Calculated properties

We ran rev-vdW-DF2 on BH₃ on Cl-precovered Mo(110) (5.3 Cl/nm²) (1.12 nm² surface supercell) and found that its net QTAIM charge on the adsorbate is -0.70 e, its ΔΦ (after minus before adsorption) is 0.02 eV and its top harmonic vibrational frequency of the adsorbed species is 2071 cm-1.
When the (V_{O}–P_{Si}) defect complex in α-quartz silica (P3₂21, No. 154) (spin magnetic moments of 0 and 1 μB in charge states +1 and 0, respectively, metastable in charge state 0) is calculated with HISS (remark: such values missed their lab check), the lattice relaxation energy in charge state +1, starting from the relaxed structure of charge state 0 is 2.30 eV, the S_HR in charge state +1, from the geometry of charge state 0 is 87, the effective phonon energy at charge +1, +1/0 configuration coordinate is 23 meV, the lattice relaxation energy in charge state 0, starting from the relaxed structure of charge state +1 is 2.43 eV, the S_HR in charge state 0, from the geometry of charge state +1 is 88 and the effective phonon energy at charge 0, +1/0 configuration coordinate is 25 meV.
When RuO4 adsorbed on a full inhibitor layer of 2,2,6,6-tetramethyl-3,5-heptanedione (enol) (bound by Hthd → C11H19O2* + ½ H2; 1.9 per nm²) on bare Ru(0001) (1.57 nm² cell) is calculated with transition-state theory on rev-vdW-DF2//r2SCAN+rVV10 (remark: not checked against measurements; the adsorbed precursor is ionized, so this holds only at about one per cell; with estimated vibrations), the activation energy for molecular desorption from the Arrhenius equation at 250 °C is 0.76 eV, the lg(k_des/s⁻¹), molecular desorption, T = 150 °C is 6.3, the lg(k_des/s⁻¹), molecular desorption, T = 250 °C is 8.1 and the lg(k_des/s⁻¹), molecular desorption, T = 350 °C is 9.2.
We ran PBE0-D3(BJ)//ωB97X-D3(BJ) on the gas-phase dissociative ionization e⁻ + RuI(CO)2 → RuI(CO) + CO⁺ + 2 e⁻ (remark: not checked against measurements; a ground state's spin is unsure) and found that its thermochemical threshold E_th(0 K) is 16.24 eV.
When the gas-phase ion-pair formation e⁻ + SiF2(NEt2) → SiF(NEt2)⁺ + F⁻ + e⁻ is calculated with PBE0-D3(BJ)//ωB97X-D3(BJ) (remark: not checked against measurements), the thermochemical threshold E_th(0 K) is 9.72 eV.
When Y3Rh2Si3 (Cmcm) (r2SCAN structure, axes a < b < c) is calculated with r2SCAN, the areal ballistic conductance for transport normal to the (001) plane is 0.202 ×10¹⁵ S/m², the areal ballistic conductance for transport normal to the (100) plane is 0.326 ×10¹⁵ S/m², the areal ballistic conductance for transport normal to the (010) plane is 0.232 ×10¹⁵ S/m², the areal ballistic conductance for transport normal to the (110) plane is 0.319 ×10¹⁵ S/m², the areal ballistic conductance for transport normal to the (101) plane is 0.324 ×10¹⁵ S/m² and the areal ballistic conductance for transport normal to the (011) plane is 0.234 ×10¹⁵ S/m².
When a freestanding 1.12-nm-thick (101̄0)-oriented thin film of hexagonal MoP (molybdenum phosphide) (P6̄m2, No. 187) (8 atomic layers thick, inequivalent surfaces, P-terminated top covered by an ordered chlorine overlayer at 9.7 atoms nm⁻²) is calculated with r2SCAN (remark: this method missed its lab check on elements' work functions), the (Φ_top + Φ_bottom)/2 is 4.58 eV.
When cubic Rh₇Mg₄As₆ (Im3̄m, No. 229) (cell and coordinates from the r²SCAN meta-GGA) is calculated with r2SCAN + Boltzmann transport with a constant mean free path (remark: this method missed its lab check; the bands' parts of the mean Hall coefficient nearly cancel, so unequal scattering could change even its sign), the apparent carrier concentration from the magnitude of the mean Hall coefficient at 295 K is 3.09 ×10²² cm⁻³ and the Hall mobility at 295 K normalized to a 1 nm mean free path is 0.719 cm2/V·s.
When a Zn atom (neighbours O at 1.96, 1.98 and 2.15 Å; H at 1.61 Å; nearest metal Zn at 2.89 Å; 1.61 Å from the defect) at an O vacancy holding two H (charge 0; as two H on metals; the missing O was bonded to 2 In and 1 Zn; nearest metals Zn at 1.9 Å, In at 2.0 Å, In at 2.1 Å, In at 3.1 Å and In at 3.4 Å) in amorphous oxide of In and Zn in the atomic ratio 1:1 is calculated with LAK on r2SCAN geometries (remark: such values missed their lab check; a learned potential made the glass; includes a lasting rearrangement of the glass), the ⁶⁷Zn quadrupole coupling constant (C_Q) is 33.7 MHz and the electric-field-gradient (EFG) asymmetry η is 0.23.
We ran ωB97M-V//PBE0-D3(BJ) on the gas-phase reaction BMe2(tBu) → BHMe2 + Me2C=CH2 (remark: not checked against measurements) and found that its ΔH(298 K) of reaction is 109.8 kJ mol⁻¹, its ΔG_rxn at 298 K and 1 bar is 59 kJ mol⁻¹, its ΔG_rxn at 500 K and 1 bar is 23 kJ mol⁻¹ and its ΔG_rxn at 700 K and 1 bar is -12 kJ mol⁻¹.
When hydroxyl-covered MgO(111) with a starting bridging OH coverage of 13.1 nm⁻², after HF adsorption to 8.7 nm⁻² (surface unit cell of 0.92 nm²) is calculated with r2SCAN+rVV10 (remark: a rebuilt layer, which a real surface needn't reach), the mean net atomic charge (Bader) of added H with 1 O neighbors is 0.62 e and the d(H-O), mean for added H bonded to 1 O is 0.974 Å.
We ran PBE0-D3(BJ) on the gas-phase reaction Ru(CO)4(PH3) → Ru(CO)3(PH3) + CO and found that its r(Ru-C), leaving ligand, reactant geometry is 1.932 Å, its total Wiberg-Mayer bond index to the leaving ligand is 0.84, its k_rel (relaxed force constant) of the bond undergoing dissociation is 263 N/m, its q_Bader(leaving ligand) in the reactant is -0.16 e and its electronic dissociation energy to unrelaxed fragments is 235 kJ mol⁻¹.
When an ordered monolayer of the phosphonic acid C8H19O3P (R-PO(OH)2 → RPO3H* + H*, R = octyl, H* on a surface anion) on bare rutile TiO2(110) (packing density 2.61 molecules/nm², 1 per supercell) is calculated with r2SCAN+rVV10 on rev-vdW-DF2 geometries (remark: not checked against measurements; sensitive to the slab's thickness), the SAM formation energy per molecule vs the unfunctionalized surface and gas-phase precursor (negative if exothermic) is -3.44 eV.
We ran LAK on r2SCAN geometries on an H atom (neighbours In at 1.80 Å (which has 5 O), In at 1.95 Å (5 O); nearest O at 2.52 and 2.75 Å) at an O vacancy holding one H (charge -1; as H on metal; the missing O was bonded to 2 In and 1 Zn; nearest metals In at 2.0 Å, In at 2.1 Å, Zn at 2.7 Å, Zn at 3.5 Å and In at 3.6 Å) in a-InGaZnO₄ at a low density of 5.53 g/cm³ (remark: such values missed their lab check, which had only other elements; a learned potential made the glass; it may ionize in a larger cell; metals trap two of the electrons, and in HSE06 such forms are almost never as stable as charge +1) and found that its ²H C_Q is 0.082 MHz and its electric-field-gradient (EFG) asymmetry η is 0.06.
When Ta_{Si} in silicon-I (charge 0, spin 1/2, about D2d symmetry, nucleus: Si with 3 Si at 2.35 Å and 1 Ta at 2.51 Å, 2.51 Å from the atom with the most spin, mean of 4 alike) is calculated with PBEsol on HSE06 geometries, the net spin within the atom's Voronoi cell is 0.029 electrons.
When P-doped 3C-SiC (F-43m) with 6.25% of the C sites substituted (3.0×10²¹ cm⁻³) (periodically doped with neutral impurities, r2SCAN cell parameters from before doping, excluding SOC) is calculated with r2SCAN (remark: not checked against measurements), the dopant scattering strength for electrons 0.00 eV from the band edge at scattering vector 1.44 Å⁻¹, as rms matrix element times cell volume is 64 eV Å³.